First-principles data

| Compound | System | Theory | Remark | ⁷¹Ga NMR quadrupolar coupling parameter C_Q [MHz] | Asymmetry ηQ of the quadrupole coupling tensor |
|---|---|---|---|---|---|
| a-InGaZnO4 (cooling rate 270 K/ps) | Ga atom (bonded to 4 O; 2.69 Å from the defect) at interstitial H (charge +1; as a hydroxyl; nearest metals Ga at 2.3 Å, Ga at 2.7 Å, Zn at 2.7 Å, In at 2.8 Å and Zn at 3.0 Å) | r²SCAN | such values missed their lab check; a learned potential made the glass | 18.4 | 0.78 |